Computed values

indium gallium zinc oxide (No. 10), substitutional N impurity at the O site next to a substitutional Li impurity at the Zn site, Ga and Zn ordered in rows, charge +3, spin 1/2, on the O site with 2 Ga and 2 Zn at a mean 1.99 Å, about C1 symmetry, nucleus: Li with 2 O at 1.74 to 1.80 Å, 1 N at 1.86 Å and 1 Ga at 2.59 Å, part of the defect, 1.86 Å from the atom with the most spin
functional: HSE06
principal ⁷Li hyperfine value (smallest in size): 18.4 MHz
principal ⁷Li hyperfine value (middle in size): 18.7 MHz
principal ⁷Li hyperfine value (largest in size): 32.5 MHz